Simulation summary

Task: estimate the BLYP result for Ni-site Au (AuNi) in cubic Ta₃Ni (Pm3̄n) (on 1 of 8 sublattice sites).
Answer: DOS near E_F (about ±0.4 eV) 1.046 states/eV per atom

Task: estimate the r2SCAN result for neutral Pt on the Mg site (PtMg) in trigonal Mg₃Y₃IrPt₂ (P31m) (27-atom host supercell).
Answer: DOS near E_F (about ±0.4 eV) 0.584 states/eV per atom

Task: estimate the r2SCAN+rVV10+SOC result for a neutral Pd vacancy (14-fold site) in CaPd4Ga2Al (R-3m) (32-atom cell).
Answer: DOS near E_F (about ±0.4 eV) 0.341 states/eV per atom

Q: What does PBEsol give for Hf3Co2Ni4Si6 (C2/m)?
A: The DOS near E_F (about ±0.4 eV) is 0.619 states/eV per atom, the spin polarisation in the vicinity of the Fermi level is -3.97 % and the largest on-site spin moment is 0.363 Bohr magnetons.

Q: What does r2SCAN give for orthorhombic UFeSi (Pnma)?
A: The DOS near E_F (about ±0.4 eV) is 1.430 states/eV per atom.

Task: estimate the MS0 result for Mg-site Sn (SnMg) in trigonal Mg₃Y₃PtPd₂ (P31m) (on 1 of 9 sublattice sites).
Answer: DOS near E_F (about ±0.4 eV) 0.656 states/eV per atom

Q: What does PBEsol give for Si-site Ge (GeSi) in orthorhombic UFe₂CSi (Cmcm) (with 16.7% germanium)?
A: The DOS near E_F (about ±0.4 eV) is 1.329 states/eV per atom, the spin polarisation in the vicinity of the Fermi level is 18.40 %, the net spin magnetization integrated over the cell is 4.776 Bohr magnetons and the largest on-site spin moment is 0.724 Bohr magnetons.

Task: estimate the PBEsol result for monoclinic V₂O₃ (C2/m).
Answer: DOS near E_F (about ±0.4 eV) 0.606 states/eV per atom

Task: estimate the PBEsol result for tetragonal Au₈In (I4/mmm).
Answer: DOS near E_F (about ±0.4 eV) 0.318 states/eV per atom and maximum phonon frequency at Γ (simulation cell) 138.3 cm^-1

Q: What does r2SCAN+SOC give for As-site Sn (SnAs) (site 1 of 3) in tetragonal Zr₂CuAs₄ (P4̄m2) (on 1 of 16 sublattice sites)?
A: The DOS near E_F (about ±0.4 eV) is 0.228 states/eV per atom.

Q: What does HSE12s give for a neutral missing Rh atom (VRh) (11-fold site) in hexagonal SrRh₆Sn₃As (P6̄m2) (33-atom host supercell)?
A: The DOS near E_F (about ±0.4 eV) is 0.335 states/eV per atom.

Q: What does optB86b-vdW give for cubic CaYAgCu (F4̄3m)?
A: The DOS near E_F (about ±0.4 eV) is 0.716 states/eV per atom.

Q: What does AM05 give for Fe substituting for V in Ti2V2C3N (R-3m) (1 in 8)?
A: The DOS near E_F (about ±0.4 eV) is 0.418 states/eV per atom.

Task: estimate the WC result for tetragonal Mo₅Ag₂ (I4/mmm).
Answer: DOS near E_F (about ±0.4 eV) 0.829 states/eV per atom

Task: estimate the PBEsol result for rhombohedral La₈Ge₃AsTe₄ (R3̄m).
Answer: DOS near E_F (about ±0.4 eV) 0.292 states/eV per atom

Q: What does r2SCAN give for a neutral missing Ga atom (VGa) (site 2 of 3) in monoclinic Ga₃BN₂As₂ (Cm) (32-atom host supercell)?
A: The DOS near E_F (about ±0.4 eV) is 0.183 states/eV per atom.